Computed values

Ga4In2N2SbAs3 (P1) by hybrid DFT (HSE06) -> alloy formation enthalpy from the Imm2 parent compounds Ga2InNSb2 and Ga2InNAs2 14.33 meV per atom